First-principles data

1. diamond cubic Si (Fd-3m), Ag on Si's site next to interstitial H, charge -1, spin 1/2, about Cs symmetry, nucleus: Si with 4 Si at 2.35 to 2.36 Å, 3.8 Å from the atom with the most spin, mean of 2 alike, the higher in axial coupling's size of 2 such: r2SCAN on HSE06 geometries (remark: not fully relaxed) net unpaired spin inside the atomic Voronoi polyhedron 0.016 electrons